Calculated properties

With r2SCAN+rVV10, we obtain for AgIrCl6 (C2) a formation energy per atom of -0.6 eV atom⁻¹.
With r2SCAN meta-GGA, we obtain for Ni2GeP (Pnma) an unscreened Drude ħω_p of 4.63 eV, a smallest eigenvalue of the unscreened plasma frequency tensor of 3.40 eV, a lowest plasmon frequency of 20.09 eV, a plasmonic quality factor −ε_1/ε_2 at 633 nm of 0.33, a solar absorptance at zero transmittance of 39 % and a T_vis of a 10 nm film of 26 %.
With r2SCAN meta-GGA, we obtain for V6Mo5Fe (#71) a mean atoms-in-molecules (AIM) basin volume for V of 10.7 Å^3, a mean atoms-in-molecules (AIM) basin volume for Mo of 17.7 Å^3 and a mean atoms-in-molecules (AIM) basin volume for Fe of 14.9 Å^3.
With r2SCAN+U+rVV10, we obtain for Mn3GeCl8 (#166) a m* of holes parallel to the (001) plane of 2.9 m_e and a m_h* along c of 13 m_e.
With r2SCAN meta-GGA, we obtain for Cu2SnSiAs4 (#82) an average interband ε₂ between 800 and 2500 nm of 19.
Calculations on YAgBi2S5 (#36) with r2SCAN+rVV10 yield an Ag-site V_zz of 10.1 ×10²¹ V/m², an EFG asymmetry parameter η at the Ag site of 0.98, an Y-site V_zz of -1.09 ×10²¹ V/m² and an EFG asymmetry parameter η at the Y site of 0.63.
Calculations on SrCaPbCl6 (#102) with r2SCAN+rVV10 yield a Pb 6s electron count per atom (filled states) of 2.0, a Pb 6s-band center vs. VBM (occupied states) of -5.56 eV, a Pb 6p electron count per atom (filled states) of 1.2, a Cl 3p electron count per atom (filled states) of 5.7 and a Cl 3p-band center vs. VBM (occupied states) of -1.56 eV.
Calculations on Tl3CuMn2Cl9 (#12) with r2SCAN+U yield a net magnetization of 0.0 μ_B/atom.